First-principles data

In on Si's site near the interface of SiO2 on Si(001), 3.6 Å deep in Si, measured from interface 1 by HSE (remark: one site in one model; shallow levels aren't counted) => most stable defect charge state with the Fermi energy at the top of the silicon valence band 0.00 e, thermodynamically stable charge state for EF at the Si CBM -1 e